Simulation summary

Formula  System  Theory  Remark  Isotropic ⁶⁹Ga hyperfine coupling a [MHz]  Axial ⁶⁹Ga hyperfine coupling b (A∥ = a + 2b) [MHz]
α-GaN  Ru interstitial, charge +1, spin 1/2, about Cs symmetry, nucleus: Ga with 4 N at 1.84 to 2.14 Å and 1 Ru at 2.28 Å, 2.28 Å from the atom with the most spin, mean of 2 alike  r²SCAN on HSE06 geometries  this charge is never the stable one; the isotropic part lacks core polarization; in a test radical the isotropic part was over 25% off the all-electron value  1.77  3.01